First-principles data

1. CuGaSeS (space group I212121), 1 + 1 superlattice: BLYP harmonic mean of the directional hole effective masses 0.173 mₑ
2. Cr2Se2Te, sheet: hybrid DFT (HSE06) (remark: doubtful) ionization potential 5.63 eV
3. MoSTe, atomically thin sheet: hybrid DFT (HSE06) (remark: doubtful) conduction band minimum below the vacuum level 3.15 eV
4. GaS (gallium monosulfide), atomically thin sheet: DFT-LDA ionization potential 6.49 eV
5. cubic perovskite barium titanium oxide: DFT-LDA CBM effective mass 0.57 mₑ; vs experiment: BaTiO3 (P4mm): electron mass = 6.5 m_e (n-type)
6. NbMoNi₆ (space group P2₁/m, #11), superlattice with 2/2 periodicity: DFT (PBE) volumetric mass density 9.260 g/cm³, average distance from each atom to its closest neighbor 2.511 angstrom, a-axis lattice constant 4.497 angstrom, lattice parameter b 4.250 angstrom, lattice parameter c 10.15 angstrom, cell angle beta (conventional cell) 90.01 degrees
7. HfSTe, sheet, two layers, turned 180°, Te over S: MS2 DOS within ~0.2 eV of E_F 0.197 states/eV per atom
8. MoWO₆ (space group Pmm2, #25), superlattice with 3/3 periodicity: DFT (PBE) V/N 14.5 Å^3/atom
9. Ag₂MnCoO₄ (space group P3̄m1, #164), superlattice with 1/1 periodicity: PET-OMat-S (machine-learned potential) frequency of the highest optical mode at Γ in the computed cell 626.3 cm^-1
10. FeCoPt₄Ni₂ (space group Pmmm, #47), superlattice with 1/1 periodicity: DFT (PBEsol) formation energy -0.14 eV/atom
11. PtSTe (space group P3m1, #156): PBE+D3(BJ) V/N 20.1 Å^3/atom
12. PdNiTe₂Se₂ (space group P2, #3), superlattice with 2/2 periodicity: DFT-LDA DOS within ~0.4 eV of E_F 0.489 states/eV per atom
13. InGaS₂, atomically thin sheet, 180°-twisted bilayer, S-on-S stacking: PET-OMAD-S+D3(BJ) (machine-learned potential) interlayer binding energy of the bilayer 0.297 J m⁻²
14. CsSnICl2 (space group P4/mmm): DFT (PBE) harmonic mean of the directional hole effective masses 0.077 mₑ, polycrystalline shear modulus in the Voigt-Reuss-Hill approximation 8.87 GPa, polycrystalline Young's modulus (Hill) 23.18 GPa, elastic tensor component C11 45.66 GPa, elastic tensor component C12 11.71 GPa, elastic tensor component C13 6.22 GPa
15. TiMoSeS (space group P3m1): PET-OMAD-S (machine-learned potential) V/N 15.0 Å^3/atom
16. Sc2AlGaN4 (space group P3m1), 2 + 2 superlattice: PET-OMAD-S (machine-learned potential) formation energy -1.34 eV/atom
17. NiMn (space group P6̄m2, #187): SevenNet-l3i5 (machine-learned potential) formation energy 0.06 eV/atom
18. Mn₂FeCoPt₂Ni₂ (space group P4mm, #99), superlattice with 1/1 periodicity: DFT (PBEsol) DOS within ~0.4 eV of E_F 1.074 states/eV per atom, near-E_F spin polarization -33.42 %, largest on-site spin moment 3.378 μ_B
19. WS₂ (tungsten disulphide), atomically thin sheet, two monolayers in the same orientation, sulfur above tungsten: rev-vdW-DF2 (remark: doubtful) conduction band minimum below the vacuum level 4.04 eV
20. Li2BrCl (space group R-3m), 2 + 2 superlattice: revPBE+D3(BJ) calculated E_gap 5.49 eV
21. TaNbS₂F₄ (space group P4/mmm, #123), superlattice with 2/2 periodicity: DFT (PBEsol) V/N 19.2 Å^3/atom
22. BaSrZrTiO6 (space group Pmm2), 2 + 2 superlattice: rigid-ion Morse (force field) (remark: doubtful) V/N 13.6 Å^3/atom
23. Ag₂GaAlO₄ (space group P3̄m1, #164): MS2 (remark: doubtful: it includes the strain energy of another functional's geometry) formation energy -1.60 eV/atom
24. Ru₄CuNi (space group P3̄m1, #164), superlattice with 2/2 periodicity: revPBE calculated E_gap 0.00 eV